First-principles data

At the GGA-PBEsol level, the (100) surface of CuZn2Al in Pmmn (8.6 Å film) shows a calculated Eg of 0.0 eV. According to HSE06@PBE, the (110) cubic zinc telluride surface (4.3 Å film) has a calculated Eg of 3.2 eV. In the lab, bulk ZnTe (F-43m) shows a band gap of 2.26 eV (298 K). At the MVS level, the (100) Ta₅Mo surface in C2/m (19.6 Å film) shows a calculated Eg of 0.0 eV. At the PBEsol+DMFT level, the (100) face of praseodymium cuprate (Pr₂CuO₄) in I4/mmm (5.9 Å film) (remark: 4f levels left out) shows a calculated Eg of 0.0 eV. According to HISS, a 2D sheet of Sn₂SSe₃ in Cm (2 layers) has a calculated Eg of 1.7 eV. According to OFR2, Ta5Si in Cmmm has a calculated Eg of 0.0 eV. At the LDA level, the (110) MoCu₄ surface in I4/mmm (7.2 Å film) shows a calculated Eg of 0.0 eV. At the PBEsol+DMFT level, AlNiTe₂Br₂ in P-1 shows a calculated Eg of 0.0 eV.